Within PBEsol+DMFT, a Sc2Ti2CBi2(001) slab (space group I4/mmm) (14.9-Å-thick slab) is found to have a maximum long-time d-shell magnetic moment in the paramagnetic phase of 0.280 Bohr magnetons, a largest instantaneous d-electron local moment of 1.639 Bohr magnetons and a quasiparticle mass enhancement 1/Z of 1.162.
A neutral vacancy on the Ni sublattice (site 4 of 4) in Al6Ni4CoRh (space group Pmm2) (24-atom simulation cell) was studied in PBEsol+DMFT, where its maximum long-time d-shell magnetic moment in the paramagnetic phase equals 0.340 Bohr magnetons and its largest instantaneous d-electron local moment equals 1.357 Bohr magnetons.
TaCrN (space group P31m) was studied in PBEsol+DMFT, where its maximum long-time d-shell magnetic moment in the paramagnetic phase equals 0.476 Bohr magnetons, its largest instantaneous d-electron local moment equals 2.072 Bohr magnetons and its quasiparticle mass enhancement 1/Z equals 1.403.
Within PBEsol+DMFT, neutral antisite Mn on the Fe sublattice in FeMn2Si (space group I4/mmm) (32-atom simulation cell) is found to have a maximum long-time d-shell magnetic moment in the paramagnetic phase of 2.940 Bohr magnetons and a largest instantaneous d-electron local moment of 3.238 Bohr magnetons.
Within PBEsol+DMFT, a SnRuMn2(110) slab (space group F-43m) (6.4-Å-thick slab) is found to have a maximum long-time d-shell magnetic moment in the paramagnetic phase of 3.686 Bohr magnetons and a largest instantaneous d-electron local moment of 3.817 Bohr magnetons.
TaAlTiNaO6 (space group R3) was studied in PBEsol+DMFT, where its maximum long-time d-shell magnetic moment in the paramagnetic phase equals 0.740 Bohr magnetons and its largest instantaneous d-electron local moment equals 1.320 Bohr magnetons.
Within PBEsol+DMFT, a SnVS4(001) slab (space group P2_1/c) (6.2-Å-thick slab) is found to have a maximum long-time d-shell magnetic moment in the paramagnetic phase of 1.087 Bohr magnetons and a largest instantaneous d-electron local moment of 1.897 Bohr magnetons.
A neutral Nb vacancy (site 2 of 3) in Ta5Nb3C2N2 (space group P3m1) (48-atom cell) was studied in PBEsol+DMFT, where its maximum long-time d-shell magnetic moment in the paramagnetic phase equals 0.064 Bohr magnetons and its largest instantaneous d-electron local moment equals 1.683 Bohr magnetons.
a GaZn2Rh(0001) slab (space group P6_3/mmc) (11.9-Å-thick slab) was studied in PBEsol+DMFT, where its maximum long-time d-shell magnetic moment in the paramagnetic phase equals 0.045 Bohr magnetons, its largest instantaneous d-electron local moment equals 1.067 Bohr magnetons and its quasiparticle mass enhancement 1/Z equals 1.034.
Si-site In in CsCl-type CoSi (space group Pm-3m) (1/16 substitution) was studied in PBEsol+DMFT, where its maximum long-time d-shell magnetic moment in the paramagnetic phase equals 0.194 Bohr magnetons and its largest instantaneous d-electron local moment equals 1.325 Bohr magnetons.
Within PBEsol+DMFT, Ni3Co3GeSi5 (space group Pmm2) is found to have a maximum long-time d-shell magnetic moment in the paramagnetic phase of 0.323 Bohr magnetons, a largest instantaneous d-electron local moment of 1.367 Bohr magnetons and a quasiparticle mass enhancement 1/Z of 1.583.
Hf-site Co (4-fold site) in Hf3Ge2 (space group P4/mbm) (1/18 substitution) was studied in PBEsol+DMFT, where its maximum long-time d-shell magnetic moment in the paramagnetic phase equals 1.366 Bohr magnetons and its largest instantaneous d-electron local moment equals 1.769 Bohr magnetons.
A neutral Te vacancy (next to 2 Cr, 1 In and 1 V) in InCr3VTe8 (space group R3m) (26-atom cell) was studied in PBEsol+DMFT, where its maximum long-time d-shell magnetic moment in the paramagnetic phase equals 3.599 Bohr magnetons and its largest instantaneous d-electron local moment equals 3.792 Bohr magnetons.
Within PBEsol+DMFT, MoWZrN2 (space group Cc) is found to have a maximum long-time d-shell magnetic moment in the paramagnetic phase of 0.092 Bohr magnetons and a largest instantaneous d-electron local moment of 1.718 Bohr magnetons.
The (001) surface of PdAgO2 (space group P2/m) (19.6 Å film) was studied in PBEsol+DMFT, where its maximum long-time d-shell magnetic moment in the paramagnetic phase equals 0.517 Bohr magnetons, its largest instantaneous d-electron local moment equals 1.175 Bohr magnetons and its quasiparticle mass enhancement 1/Z equals 1.619.
Within PBEsol+DMFT, Fe substituting for Zn in ZnMoO4 (space group P2/c) (1 in 4) is found to have a maximum long-time d-shell magnetic moment in the paramagnetic phase of 3.806 Bohr magnetons and a largest instantaneous d-electron local moment of 3.839 Bohr magnetons.